Computed values

cubic CsAlTiO4 (space group F-43m), start: r²SCAN by G₀W₀@r2SCAN → least direct gap by G0W0 from r2SCAN 6.93 eV, excess of the least direct gap over the band gap by G0W0 from r2SCAN 0.06 eV
triclinic cobalt(IV) fluoride (CoF4) (space group P-1) by r2SCAN+U → volume 11.8 Å³/atom